{"formula": "monoclinic zirconium dioxide", "case": "hydrogen interstitial defect adjacent to nitrogen replacing oxygen", "xc": "HSE06 hybrid DFT", "binding energy (Fermi level in the middle of the gap, isolated defects minus complex) [eV]": 0.78, "binding energy (Fermi level at the conduction band minimum, isolated defects minus complex) [eV]": -0.16, "binding energy (neutral pair from neutral constituents, isolated defects minus complex) [eV]": 4.27}